Computed values

Task: estimate the r2SCAN meta-GGA result for Y on Hf's site next to interstitial H in monoclinic HfO2 [P21/c] (net spin 1 μB at charge -1 and 0 μB at charge -2, in a metastable form at charge -1) (remark: one charge is never the lowest (negative U); the pair isn't bound at some charges; the host also self-traps holes; such energies were too low in their lab check).
Answer: photon energy of vertical emission on hole capture at charge -2, if radiative 0.62 eV and Franck-Condon photoionization energy for hole release from charge -1 4.07 eV

Q: What does r2SCAN meta-GGA give for C on Si's site next to interstitial Co in diamond cubic Si [Fd-3m] (net spin 2 μB at charge +1 and 1 μB at charge 0) (remark: the pair isn't bound at some charges; one charge would lose its carrier to a band; such energies were too low in their lab check)?
A: The vertical emission energy for radiative capture of an electron by the defect in charge state +1 is 0.53 eV and the Franck-Condon photoionization energy for hole release from charge +1 is 0.24 eV.

Task: estimate the HSE06 hybrid DFT result for C on Al's site in α-Al2O3 [R-3c] (net spin 1 μB at charge +2 and 0 μB at charge +1) (remark: such energies were too low in their lab check).
Answer: vertical emission energy for radiative capture of an electron by the defect in charge state +2 5.98 eV and Franck-Condon photoionization energy for hole release from charge +2 2.13 eV

Task: estimate the HSE06 hybrid DFT result for substitutional nitrogen on the oxygen site (NO) in monoclinic ZrO2 [P21/c] (on O bonded to 4 Zr at 2.21 Å on average, magnetization 1 μB per cell at charge 0 and 0 μB per cell at charge -1, not the lowest-energy form at charge 0) (remark: one charge is never the lowest (negative U); such energies were too low in their lab check).
Answer: vertical emission energy for radiative capture of an electron by the defect in charge state 0 2.61 eV and vertical excitation energy from the defect level to the CBM, initial charge state -1 4.93 eV

Q: What does HSE06 hybrid DFT give for substitutional magnesium on the indium site next to a missing indium atom (MgIn–VIn) in bixbyite In2O3 (6-fold O-coordinated In site (mean distance 2.18 Å) and 6-fold O-coordinated In site (mean distance 2.19 Å), total magnetic moment 3 μB for q = +1 and 2 μB for q = 0) (remark: the same atoms are lower as another defect; such energies were too low in their lab check)?
A: The vertical emission energy for radiative capture of an electron by the defect in charge state +1 is 0.79 eV and the vertical excitation energy from the defect level to the CBM, initial charge state 0 is 2.59 eV.

Q: What does r2SCAN meta-GGA give for substitutional carbon on the silicon site next to substitutional hafnium on the silicon site (CSi–HfSi) in β-Si3N4 (M_tot = 1 μ_B at q = -1, M_tot = 0 μ_B at q = -2) (remark: it has rearranged away from the named sites; such energies were too low in their lab check)?
A: The vertical emission energy for radiative capture of an electron by the defect in charge state -1 is 0.06 eV and the Franck-Condon photoionization energy for hole release from charge -1 is 4.92 eV.

Task: estimate the HSE06 hybrid DFT result for substitutional antimony on the lanthanum site (SbLa) in hexagonal La2O3 (net spin moment: 0 μB for charge +2, 1 μB for charge +1, metastable defect configuration for charge +1) (remark: one charge is never the lowest (negative U); the host also self-traps holes; such energies were too low in their lab check).
Answer: photon energy of vertical emission on hole capture at charge +1, if radiative 0.85 eV and Franck-Condon photoionization energy for hole release from charge +2 4.93 eV

Q: What does r2SCAN meta-GGA give for Sc on Si's site next to a vacancy of C in 4H-SiC [P63mc] (on the hexagonal site of C and the quasi-cubic site of Si, net spin 0 μB at charge +1 and 1 μB at charge 0) (remark: such energies were too low in their lab check)?
A: The vertical emission energy for radiative capture of an electron by the defect in charge state +1 is 1.04 eV, the vertical excitation energy from the defect level to the CBM, initial charge state 0 is 1.92 eV, the photon energy of vertical emission on hole capture at charge 0, if radiative is 0.69 eV and the Franck-Condon photoionization energy for hole release from charge +1 is 1.57 eV.

Task: estimate the DD-r²SCAN result for a carbon self-interstitial next to interstitial hydrogen (C_i–H_i) in C [Fd-3m] (M_tot = 0 μ_B at q = +1, M_tot = 1 μ_B at q = 0) (remark: such values missed their lab check).
Answer: vertical emission energy for radiative capture of an electron by the defect in charge state +1 4.37 eV, vertical excitation energy from the defect level to the CBM, initial charge state 0 4.60 eV, photon energy of vertical emission on hole capture at charge 0, if radiative 0.99 eV and Franck-Condon photoionization energy for hole release from charge +1 1.21 eV

Q: What does HSE06 hybrid DFT give for an oxygen divacancy (VO–VO) in HfZrO4 [Pc] (Hf2Zr2-coordinated O site (⟨d⟩ 2.19 Å) and Hf2Zr2-coordinated O site (⟨d⟩ 2.19 Å), net magnetization 1 μB at charge +1, 0 μB at charge 0, charge +1 in a metastable form) (remark: such energies were too low in their lab check)?
A: The vertical emission energy for radiative capture of an electron by the defect in charge state +1 is 0.94 eV and the vertical excitation energy from the defect level to the CBM, initial charge state 0 is 2.50 eV.